amorphous SiO₂ surface with 4.1 OH groups per nm², band of the skeletal bend at CH bonded to two C and Ru (mixed with the bend of CH bonded to two C and Ru; skeletal bend at Ru bonded to five C and two O; one mode per cell) at the reacting site before the step O-H* + O-Ru(C5H5)* → (O)2Ru* + CpH (earlier: RuCp2 binds at O-H and loses Cp as CpH), 1.5 nm² supercell by r2SCAN+rVV10 (remark: such values missed their lab check in r2SCAN+rVV10; one small patch, and a learned potential made the glass) → harmonic vibrational wavenumber ν̃ 828 cm⁻¹
Ti atom inserted into amorphous Ir₄₅Ta₅₅, relaxation started from the biggest holes in the network, averaged over sites by r2SCAN (remark: this method missed its lab check; a learned potential made the glass; single hops understate the barrier to diffusion) → migration barrier of the lowest-energy single hop, relative to its starting site 1.55 eV
ZnMgO₂ (No. 26), Na_Mg, ordered alloy by HSE06 (remark: a further charge may be stable; not checked against measurements) → highest stable charge state 1 e, lowest thermodynamically stable charge state -1 e
bare RuAl(110) following chlorine adsorption, 16.0 × 10¹⁴ cm⁻² Cl added, reaction 1/2 Cl2(g) → Cl(surface), surface unit cell of 1.00 nm² by rev-vdW-DF2//r2SCAN+rVV10 (remark: r2SCAN+rVV10 missed its lab check; a rebuilt layer, which a real surface needn't reach; r2SCAN+rVV10's magnetism here may be an artefact) → ΔE_r averaged over the coverage interval starting at 12.0 nm⁻² and ending at this coverage -1.38 eV
cesium adatom on a free-standing trigonal-prismatic (2H) MoS₂ monolayer by r2SCAN+rVV10 (remark: a shallow level, mostly set by the cell's size; depends on the cell's size; such values missed their lab check) → (+/0) thermodynamic transition level above the valence band edge 1.41 eV, (+/0) thermodynamic transition level below the conduction band edge 0.36 eV, ε(+1/0) vs. vacuum -4.75 eV
Si2N2O (Cmc21), Al on Si's site next to C on N's site, charge 0, atom: O with 1 Si at 1.59 Å and 1 Al at 1.69 Å, 1.7 Å from the defect by r2SCAN → ground-state q_Bader(O) -1.62 e, Bader charge difference Δq of O (defective minus pristine crystal) 0.02 e
ZrB₂ (No. 191), Sb diffusion by exchange with a vacancy, substitutional on the Zr site, paired with V_Zr by optB86b-vdW on r2SCAN geometries (remark: the same calculation in r2SCAN missed its lab check; may not be converged with the cell's size; an upper bound) → activation energy of diffusion at a fixed vacancy concentration 4.29 eV
pristine Pd(111), Al atom (in C2H6Al; bonded to 2 C, and to 3 Pd of the surface) of the adsorbed product of the step AlMe3 → AlMe2* + Me*, 0.95 nm⁻² coverage by r2SCAN ΔSCF on r2SCAN+rVV10 geometries (remark: its lab check passed, but had no case like this; its calibration, in a metal, may not carry over; the product may have lower forms) → binding energy of the Al 2p3/2 photoemission line (zero at the Fermi level, calibrated using one measured line) 72.57 eV
beta-Ga2O3 (C2/m), Ce on Ga's site, octahedral Ga site, charge +1 by PBEsol (partly with r2SCAN force constants) + T-matrix (remark: not checked against measurements; the defect's scattering is probably a little low; a charged defect's resonance can depend on the cell's size) → f_res,min from the phonon scattering phase shifts, sharp or broad resonance 1.7 THz
As at the coincidence interface of Mo(001) with TiN(001), substituting for Mo 3.1 Å from the interface plane, one solute atom per 0.79 nm², matched at 8:9 surface cells, rotated by 45°, TiN strained by -0.7% and -0.7% by r2SCAN (remark: not checked against measurements; an idealized interface, with no sites tried inside the TiN) → segregation energy relative to a substitutional site in bulk Mo (negative = favorable segregation) -0.56 eV
amorphous Ga-Zn oxide (Ga:Zn = 2:1), O atom (bonded to 3 Ga; 3.00 Å from the defect) at interstitial H (charge -1; as a hydroxyl; nearest metals Ga at 2.4 Å, Ga at 2.6 Å, Ga at 2.8 Å, Ga at 2.9 Å and Ga at 3.1 Å) by r2SCAN (remark: not checked against measurements; a learned potential made the glass; metals trap two of the electrons; without the cell's charged background, about 0.2 eV higher per unit of positive charge; with the core hole its sign may differ) → initial-state oxygen 1s core-electron binding energy minus its mean value in the film without defects 0.15 eV, initial-state O 1s core-level binding energy shift relative to the same atom in the defect-free structure 0.21 eV
GaN, Mn_Ga–Si_Ga, charge 0, spin 5/2, about Cs symmetry, nucleus: Ga with 4 N at 1.90 to 1.96 Å, 3.19 Å from the atom with the most spin, mean of 2 alike by HSE06 (remark: the isotropic part lacks core polarization) → gallium-69 contact hyperfine constant 8.59 MHz, anisotropic part (A∥ − a_iso)/2 of the ⁶⁹Ga hyperfine interaction 0.59 MHz
clean TiC(100) surface, ordered monolayer of the phosphonic acid C4H11O3P (R-PO(OH)2 → RPO3H* + ½ H2, R = butyl), coverage 3.06 molecules nm⁻², 2 per surface cell by optB88-vdW on rev-vdW-DF2 geometries (remark: not checked against measurements) → monolayer formation energy per molecule from the uncoated substrate and the vapor (negative values favorable) -2.34 eV
an extra W atom in amorphous SiO2, charge 0, mean over cells' lowest sites by PBEsol on r2SCAN geometries (remark: not checked against measurements; a learned potential made the glass; this method may prefer other sites) → solution energy with respect to elemental bulk W 5.80 eV, solution energy referenced to the isolated W atom -3.35 eV
a regular O atom near the interface of HfO2 on Si(001), 1.2 Å into the amorphous HfO2 from interface 2, the lower (001) face of Si against HfO2, total charge +1, reaction: H in a bond of the channel → H on the interface's O by HSE06 (remark: one path at one site in one model; not checked against measurements) → energy of the transition state relative to the final state 1.90 eV
entrance complex for the Zn(CH₃CH)(C₂H₅) + OH abstraction channel of the gas-phase O + Zn(C₂H₅)₂ reaction, multiplicity = 3 by PBE0-D3(BJ)//ωB97X-D3(BJ) (remark: not checked against measurements) → H − H(separated reactants) at 298 K -121.8 kJ/mol
a free-standing (001) film of 6 cation layers cut from monoclinic (P21/c) Hf0.5Zr0.5O2, Hf and Zr in alternate planes, 2×1 cell, bare, doped with 1 Be for Hf and 1 O vacancy per 53 Å² cell, dopants in the outermost cation layer at the face with the lower vacuum level before doping by one-shot HSE06 on r2SCAN+rVV10 orbitals and geometries (remark: the same calculation in r2SCAN+rVV10 missed its lab check) → Be segregation energy relative to the film centre, negative when favourable -1.787 eV per Be
monoclinic (P21/c) HfO2 with Mg on 6.25% of the cation sites and Nb on 12.5% of the cation sites, stress-free, one quasi-random Hf26Nb4Mg2O64 cell by r2SCAN+rVV10 → lattice angle β 99.2 deg, unit-cell volume per cation site 33.79 Å^3
reaction MoH2(EtCp)2* + O* → MoH2(EtCp)* + cyclo[C(CH2CH3)(O)CHCHCHCH]* on Mo(110) precovered with 9.1 O per nm², 1.75 nm² surface supercell by harmonic transition-state theory on r2SCAN+rVV10//rev-vdW-DF2 (remark: the same calculation in rev-vdW-DF2 missed its lab check on clean surfaces' barriers; an adsorbate's ring lies on the surface, and has nearly left its metal; the barrier may be too low, as DFT didn't follow the whole path; DFT didn't follow the whole path; may be too fast, as any rise to the separated fragments isn't counted) → log10 of the forward rate constant in s⁻¹ at 200 °C, per site at unit coverages -9.5, log10 of the forward rate constant in s⁻¹ at 300 °C, per site at unit coverages -5.8, log10 of the forward rate constant in s⁻¹ at 400 °C, per site at unit coverages -3.2
amorphous InGaZnO4 with 6.9 OH per nm², surface In atom (bonded to 5 O; 3.8 Å below the adsorbate-free surface's top heavy atom) beside the adsorbed product of the step O-H* + O-AlMeCl* → (O)2AlCl* + CH4 (earlier: AlMe2Cl monomer binds at O-H and loses Me as CH4), coverage 0.86 per nm² by PBEsol ΔSCF on r2SCAN+rVV10 geometries (remark: its lab check passed, but had no case like this; one small patch, and a learned potential made the glass; the surface is metastable, as it has a lower form; the product may have lower forms) → E_B(In 3d5/2) − E_B(substrate In 3d5/2) 0.18 eV
reaction [Ir(H₂O)₆]³⁺ + C₂H₃N₃ ⇌ [Ir(C₂H₃N₃)(H₂O)₅]³⁺ + H₂O in aqueous solution, ligand, in any protonation state: 1,2,4-triazole by ωB97M-V/SMD//B3LYP-D4 with 12 explicit outer waters (remark: this method missed its lab check; the method's mean absolute error on like measurements is 2.5 log units) → log stability constant (log₁₀ K) at 25 °C 11.2, standard Gibbs free energy of reaction at 25 °C -63.9 kJ/mol
amorphous In-Ga-Zn-O (In:Ga:Zn = 1:4:1), Ga atom (neighbours O at 1.87, 1.88 and 1.90 Å; H at 1.55 Å; nearest metal Zn at 2.83 Å; 1.55 Å from the defect) at an O vacancy holding two H (charge 0; as two H on metals; the missing O was bonded to 3 Ga; nearest metals Ga at 2.1 Å, Ga at 2.3 Å, Ga at 2.9 Å, Zn at 3.0 Å and Ga at 3.2 Å) by r2SCAN (remark: such values missed their lab check; a learned potential made the glass; includes a lasting rearrangement of the glass) → C_Q (e²qQ/h) of ⁷¹Ga -25.9 MHz, asymmetry η_Q of the quadrupole coupling tensor 0.48
wurtzite GaN alloyed with Mg and Ti at 16.7% and 16.7% of the cation sites, respectively, (0001) film, equibiaxial strain -2%, one SQS realization (Ga₃₂Mg₈Ti₈N₄₈), lowest unconstrained path found for polarization switching in 48 f.u. by HSE06 on r2SCAN+rVV10 geometries → theoretical band gap (at the transition state) 2.86 eV
zinc blende AlN with Sr on 16.7% of the cation sites and Si on 16.7% of the cation sites, stress-free, one quasi-random Al32Sr8Si8N48 cell by LDA (remark: not checked against measurements) → a-axis lattice parameter 4.485 Å